According to r2SCAN meta-GGA, Li2Sc3Cr3O6(CO3)4 (P-1, no. 2) has a crystal density of 3.45 g/cm³, an energy above the lowest-energy combination of other phases of 30 meV/atom and a cohesion energy of 5.98 eV/atom. According to r2SCAN meta-GGA, a (110)-oriented surface of ReMn2AlC (rhenium manganese aluminum carbide) (P4/mmm, no. 123) has a surface energy γ of 2.13 J m-2.